We ran HISS+SOC on C$_{10}$H$_{8}$Br$_{2}$Cl$_{2}$N$_{2}$Pd in No. 2 and found that its theoretical min. direct gap is 4.717 eV. We ran r2SCAN on Lu$_{8}$O$_{8}$H$_{7}$F in No. 160 (at 5 GPa) and found that its theoretical min. direct gap is 3.480 eV. When HgZn6S7 in R3m is calculated with rMGGAC, the theoretical min. direct gap is 1.934 eV. We ran r2SCAN50 on In$_{6}$AlSb$_{7}$ in No. 160 (+1.5% uniaxial strain along [1-100]) and found that its theoretical min. direct gap is 2.123 eV. When As$_{2}$S$_{2}$Se in No. 160 (+1% biaxial strain in the (0001) plane) is calculated with HSE06+D3, the theoretical min. direct gap is 1.197 eV, the hole effective mass (harmonic mean over directions) is 0.485 mₑ, the energy relative to the unstrained structure is 1.992 meV/atom and the ⟨σ$_{∥}$⟩ (tension positive) is 1.507 GPa. When C$_{14}$H$_{24}$Ge$_{2}$ in No. 12 is calculated with r2SCAN+D3(BJ), the theoretical min. direct gap is 4.906 eV. We ran HSE06+D3(BJ) on C$_{26}$H$_{12}$Se$_{8}$ in No. 2 (on the lattice of C26H12S8) and found that its theoretical min. direct gap is 2.009 eV. We ran LDA on NbIrSi in No. 216 and found that its theoretical min. direct gap is 0.845 eV. We ran HSE06 on W2RuCo2Si4 in P3m1 and found that its theoretical min. direct gap is 1.196 eV. We ran LDA on CsPbBr$_{3}$ in No. 127 (-1% uniaxial strain along [001]) and found that its theoretical min. direct gap is 1.809 eV. When C$_{26}$H$_{26}$S$_{2}$ in No. 2 (at 3 GPa) is calculated with r2SCAN+D3(BJ), the theoretical min. direct gap is 2.349 eV. When SrAuO$_{2}$ in No. 12 (-0.5% uniaxial strain along [010]) is calculated with MS-B86bl, the theoretical min. direct gap is 1.977 eV. When C$_{2}$H$_{6}$N$_{10}$S$_{2}$ in No. 2 (-1% biaxial strain in the (001) plane) is calculated with HSE06+D3, the theoretical min. direct gap is 3.466 eV, the energy relative to the unstrained structure is 0.590 meV/atom and the ⟨σ$_{∥}$⟩ (tension positive) is -0.495 GPa. We ran mTASK on PNO$_{2}$F$_{6}$ in No. 12 (at 2 GPa) and found that its theoretical min. direct gap is 4.906 eV. We ran HSE06 on Cu$_{2}$HgSiS$_{2}$Se$_{2}$ in No. 42 and found that its theoretical min. direct gap is 1.383 eV and its hole effective mass (harmonic mean over directions) is 0.388 mₑ. When HfSn4Se10 in P-3m1 (-3% uniaxial strain along [1-100]) is calculated with EV93, the theoretical min. direct gap is 1.234 eV.